DFT results

- LuGa3Al2 (P-3m1): PBEsol transverse speed of sound in a polycrystal 2.597 km/s, elastic Debye temperature 330.1 K
- GaIn5As6 (P31m): PBEsol shear modulus (Hill average) 27.32 GPa, Young's modulus (Hill average) 70.72 GPa, highest zone-centre vibration of the computed cell 240.0 cm⁻¹, energy of mixing from InAs and GaAs in the P63mc structure 4.956 meV/atom, Poisson's ratio (Hill average) 0.294, Vickers hardness (empirical estimate) 4.125 GPa